1. RbScSiSe$_4$ (P2$_1$/m, #11): HSE06 theoretical smallest valence-to-conduction band separation at the same k-point 2.39 eV, theoretical energy gap including spin-orbit interaction 2.29 eV
2. FrK2Ag3Sb2 (R-3m): HSE06 theoretical band gap E$_g$ 1.5 eV